| crystal | symmetry | system | functional | d_min(Sc–N), q = +1 [Å] | displacement of Sc from the lattice site in charge state +1 [Å] | d_min(Sc–N), q = 0 [Å] | displacement of Sc from the lattice site in charge state 0 [Å] | d_min(Sc–N), q = -1 [Å] | displacement of Sc from the lattice site in charge state -1 [Å] |
|---|---|---|---|---|---|---|---|---|---|
| Si₂CN₄ | Aea2 | Sc_Si defect | HSE06 | 1.99 | 0.30 | 2.00 | 0.30 | 2.02 | 0.33 |